Computed values

At the DFT (PBE) level, terlinguaite (Hg2OCl) shows a ΔH_f of -0.4 eV/atom.